Simulation summary

r2SCAN+rVV10 gives a (101̄4) slab of rhombohedral HgZnSe₂ (space group #160) a surface energy of 0.41 J/m2.
r²SCAN predicts that a (100) slab of orthorhombic Y₁₂Co₅Bi (space group #71) has a surface energy of 1.01 J/m2.
r2SCAN+rVV10 predicts that a (112̄0) slab of rhombohedral ScSbTe₃ (space group #160) has a surface energy of 0.64 J/m2.
r²SCAN predicts that a (202̄5) slab of rhombohedral LiFeAlH₆ (space group #146) (spin polarisation off) (remark: may be polar) has a surface energy of 0.37 J/m2.
r²SCAN predicts that a (112̄1) slab of hexagonal Mn₃N (space group #182) has a surface energy of 1.58 J/m2.
r²SCAN predicts that a (022̄1) slab of ferroelectric lithium metaniobate has a surface energy of 1.17 J/m2.
r2SCAN+rVV10 gives the (001) surface of CdZnTe2 (space group P-4m2) a surface energy of 0.47 J/m2.
r²SCAN gives a (011) slab of orthorhombic Ti₃InO (space group #63) a surface energy of 1.78 J/m2.
r²SCAN predicts that a (112̄2) slab of hexagonal NaBaAs (space group #189) has a surface energy of 0.60 J/m2.
r²SCAN predicts that the (331) surface of CaMgNi4 (space group F-43m) has a surface energy of 1.54 J/m2.
r²SCAN gives the (102) surface of Mg2Ni2H5 (space group P4/mmm) (no spin) a surface energy of 0.66 J/m2.
r²SCAN predicts that a (110) slab of monoclinic indium orthovanadate (space group #12) has a surface energy of 0.46 J/m2.
r²SCAN gives a (210) slab of rock-salt indium monophosphide a surface energy of 0.58 J/m2. As measured, InP (F-43m) has a surface energy of 0.86 J/m² (single crystal, (110) face, indentation bend fracture).
r²SCAN predicts that a (010) slab of orthorhombic potassium metazirconate (K₂ZrO₃) (space group #62) has a surface energy of 0.49 J/m2.
r2SCAN+rVV10 gives a (001) slab of monoclinic CsTa(PO₄)₂ (space group #12) a surface energy of 0.34 J/m2.
r2SCAN+rVV10 gives the (010) surface of Rb5TlSe4 (space group Pmmn) a surface energy of 0.29 J/m2.
r²SCAN gives a (011̄5) slab of rhombohedral Li₂Mg₃Si₂ (space group #160) a surface energy of 0.82 J/m2.
r²SCAN gives a (121) slab of tetragonal NiPt₄ (space group #87) a surface energy of 1.67 J/m2.
r²SCAN gives a (101̄1) slab of hexagonal PrNiHg (space group #189) (spin polarisation off) a surface energy of 1.09 J/m2.
r²SCAN gives a (100) slab of cubic trimagnesium dinitride (Mg₃N₂) (space group #224) a surface energy of 0.01 J/m2.
r²SCAN predicts that a (102̄) slab of monoclinic ScIrO₄ (space group #14) has a surface energy of 1.45 J/m2.
r²SCAN predicts that a (100) slab of orthorhombic Hf₅Co (space group #63) (spin polarisation off) has a surface energy of 2.04 J/m2.
r²SCAN gives a (011̄2) slab of rhombohedral PbMgO₃ (space group #148) a surface energy of 1.19 J/m2.
r²SCAN gives a (001) slab of tetragonal NaAgF₄ (space group #140) a surface energy of 0.49 J/m2.
r²SCAN gives a (101) slab of γ-titanium monoaluminide (space group #123) a surface energy of 1.68 J/m2.
r²SCAN gives a (131) slab of monoclinic TiTa₅C₆ (space group #12) a surface energy of 1.78 J/m2.
r²SCAN predicts that a (001) slab of orthorhombic PrTiN₂ (space group #59) has a surface energy of 1.43 J/m2.
r²SCAN gives a (111̄) slab of monoclinic AuAsO₄ (space group #15) a surface energy of 0.53 J/m2.
r2SCAN+rVV10 gives a (101̄) slab of monoclinic Rb₂AsCl₅ (space group #14) a surface energy of 0.19 J/m2.
r²SCAN gives the (10-11) surface of CaMn6GaGe5 (space group P-6m2) a surface energy of 1.23 J/m2.
r2SCAN+rVV10 predicts that a (110) slab of orthorhombic Mg₄TeSe₃ (space group #31) has a surface energy of 0.55 J/m2.
PBEsol gives a (121) slab of orthorhombic ThNi₅P₂ (space group #71) (spin polarisation off) a surface energy of 1.68 J/m2.